DFT results

When copper(II) gallate (CuGa2O4) (#141) is calculated with r2SCAN+U, the volume is 10.2 Å³ per atom.

We ran r2SCAN+U on Al3MoO6 (#146) and found that its computed least direct gap is 4.55 eV.

We ran r2SCAN+rVV10 on TiO(CO3) (#62) and found that its volume is 11.0 Å³ per atom.

When FeTiO3F (#4) is calculated with r2SCAN+U, the lead of the best altermagnetic order over the best other is -0.3 meV per magnetic atom.

When a Sr2Ti2RuN5(001) slab (#71) is calculated with r²SCAN, the work function is 4.26 eV.

We ran r²SCAN on MgGa2O2 (#156) and found that its density is 5.25 g/cm³, its energy above competing phases is 136 meV/atom, its cohesive energy is 4.39 eV/atom and its states at Fermi level is 0.09 per eV per atom.

We ran r²SCAN on Ca3WInAs5 (#1) and found that its magnetic moment is 0.00 μB per atom.

We ran r²SCAN on Ti3Ta2N4 (#164) and found that its bulk modulus is 293 GPa.

We ran r²SCAN on SrBS3 (#15) (NM calculation) and found that its density is 2.61 g/cm³ and its cohesive energy is 4.59 eV/atom.

When MnCuGe (#216) is calculated with r²SCAN, the formation energy is -0.08 eV per atom.

When K2Pd3Ge (#166) is calculated with r2SCAN-L, the computed band gap is 0.00 eV.

We ran an optimally tuned hybrid on potassium cyanide (KCN) (#5) and found that its computed band gap is 5.83 eV.

When Li4Ni2Fe3CrO10 (#2) is calculated with r2SCAN+U (remark: the magnetic order is undecided), the largest atomic moment is 3.99 μB, the magnetisation is 1.43 T and the lead of parallel spins over the best other order is 0.0 meV per magnetic atom.

When K2BaTe2 (#164) (compare: mixture) is calculated with GGA-PBEsol, the volume in PBEsol is 42.09 Å³ per atom and the formation energy in PBEsol is -1.271 eV per atom.

We ran r2SCAN+rVV10 on tungsten triselenide (WSe3) (#3) and found that its formation energy is -0.44 eV per atom.

We ran r²SCAN on Li7O3 (#166) (remark: the magnetic order is undecided) and found that its largest atomic moment is 0.14 μB, its magnetisation is 0.12 T and its size of the spin polarisation at Fermi level is 52 %.